Computed values

Q: What does DFT (r2SCAN) give for Li₂ZrF₆ (space group C2/c)?
A: The B0 is 77 GPa.